formula; case; theory; remark; result
α-cristobalite SiO2 cut along the (101) plane and hydroxylated to 4.9 Q³ Si–OH groups per nm²; etch step (*O)3SiBr + HF(g) → (*O)3SiF + HBr(g) (HF replacing Br), cell area 1.63 nm²; HSE06-D3(BJ)//r²SCAN+rVV10 with a CCSD(T) cluster correction; r2SCAN+rVV10 missed its lab check on barriers; "activation barrier (from the adsorbed state) 1.81 eV; transition-state energy (relative to the separated reactants) 1.31 eV; reverse barrier (from the adsorbed products) 2.17 eV"
Si(001)-(2×1):H at an in-plane strain of +3.0%; reaction SiCl2(g) + H* → SiHCl2* (insertion in a surface bond) at a surface Si atom, 2.51 nm² supercell; ωB97M-V//r²SCAN+rVV10; not checked against measurements; "activation barrier (from the adsorbed state) 0.89 eV; transition-state energy (relative to the separated reactants) 0.25 eV; reverse barrier 2.10 eV; overall barrier (largest rise from any state to a later one) 0.89 eV"